We ran PET-MAD-S 1.6 (machine-learned potential) on PtAg (space group P4/mmm) and found that its cell volume per atom is 16 A^3/atom.
We ran DFT-PBEsol on Li$_2$NaN$_3$O$_6$ (space group Imm2) and found that its cell volume per atom is 11 A^3/atom.
We ran DFT-PBEsol on In4ScAlN6 (space group P3m1) and found that its cell volume per atom is 14 A^3/atom.
We ran DFT (r2SCAN) on Sn$_2$Ge$_2$HfSi$_3$O$_{16}$ (space group Pmm2) and found that its cell volume per atom is 10 A^3/atom.
When HfZr2TiO8 (space group I-4) is calculated with DFT (r2SCAN), the cell volume per atom is 11 A^3/atom.
When V$_2$LuYO$_8$ (space group I$\bar{4}$) is calculated with PET-OMat-S (machine-learned potential), the cell volume per atom is 12 A^3/atom.
We ran DFT-PBE on Ni$_2$LuGe$_2$ (space group I4/mmm) and found that its cell volume per atom is 16 A^3/atom.
When WNb (space group P2$_1$/m) is calculated with PET-MAD-S 1.6 (machine-learned potential), the cell volume per atom is 17 A^3/atom.
When Ga$_5$P$_4$Sb (space group I$\bar{4}$m2) is calculated with DFT-PBEsol, the cell volume per atom is 22 A^3/atom.
We ran PET-OMat-S (machine-learned potential) on Ni$_4$Pt$_3$Fe$_5$ (space group Pm) and found that its cell volume per atom is 13 A^3/atom.
When In2Ga (space group Fmmm) is calculated with PET-OMAD-S (machine-learned potential) (remark: doubtful), the cell volume per atom is 23 A^3/atom.
When Sn$_2$PbZn$_3$As$_6$ (space group P$\bar{4}$m2) is calculated with PET-MAD-S 1.6 (machine-learned potential), the cell volume per atom is 26 A^3/atom.